Calculated properties

Li5MnPt6 [Immm], spins ferromagnetic / hybrid DFT (HSE06) / net spin moment 0.4 μB per atom
CuCr4AlSe8 [F-43m], under uniaxial strain of +1% in the [110] direction / hybrid DFT (HSE06) / net spin moment 0.9 μB per atom
MgFeIrSn [F-43m] / rSCAN / net spin moment 0.6 μB per atom
CoCu7 [P-6m2] / DFT (PBEsol) / net spin moment 0.1 μB per atom
Fe2Pd3 [Cmcm], uudd state / hybrid DFT (HSE06) / net spin moment 0.0 μB per atom
NaTbO2 [C2/m], P2/m-type order, 50% pairs of dissimilar atoms / DFT (PBEsol) / net spin moment 1.5 μB per atom
MnNbO3 [R-3] / DFT (PBEsol) / net spin moment 0.8 μB per atom
CoRhPtNi [Pmmm] / OFR2 / net spin moment 1.0 μB per atom
DyCuNiGe2 [I-4m2] / PBEsol+SOC / net spin moment 0.9 μB per atom
CaLaMn4As4 [P4/mmm] / DFT (r2SCAN) / net spin moment 1.6 μB per atom
NpB12 [Fm-3m] / DFT (r2SCAN) / net spin moment 0.3 μB per atom
Na2PdNiO4 [P2/m], spiral order, spins rotating in 120° steps / AM05 / net spin moment 0.0 μB per atom
ordered Ni2Sn0.5Si0.5O4 [F-43m], uudd state / DFT (PBEsol) / net spin moment 0.0 μB per atom
MnAl [Pm-3m], +0.8% (001) biaxial strain / DFT (r2SCAN) / net spin moment 1.6 μB per atom
Mn3Ge [Pm-3m] / DFT (r2SCAN) / net spin moment 2.3 μB per atom [measured: Mn3Ge (D0_22, I4/mmm): saturation moment per atom = 0.23 μB (298 K, composition Mn3.4Ge)]
TiAlO3 [Pnma], +4.5% (001) biaxial strain / hybrid DFT (HSE06) / net spin moment 0.2 μB per atom
NbCo3Si2 [P4/mmm] / TM / net spin moment 0.2 μB per atom
Co4RhNiAl6 [Imm2], -1% uniaxial strain along [001] / DFT (PBEsol) / net spin moment 0.1 μB per atom
Heusler MnCo2Si [Fm-3m], -1% biaxial strain in the (111) plane / DFT (PBEsol) / net spin moment 1.2 μB per atom [measured: unstrained MnCo2Si (Fm-3m): saturation moment per atom = 1.27 μB]
FePtPdNi [P2/m] / DFT (PBEsol) / net spin moment 1.1 μB per atom
YFe4Cu3O12 [Im-3], uudd state / AM05 / net spin moment 0.0 μB per atom
VFe2C [Pna2_1], under uniaxial strain of -0.75% in the [100] direction / DFT (PBEsol) / net spin moment 0.3 μB per atom
UAuCu4 [F-43m], under uniaxial strain of +0.8% in the [001] direction / DFT (PBEsol) (remark: not the ground state; doubtful: a reported test of magnetic order or of stability may not show what is said of it) / net spin moment 0.0 μB per atom
Zn2SbMn3O8 [R-3m] / DFT (r2SCAN) (remark: not the ground state) / net spin moment 1.0 μB per atom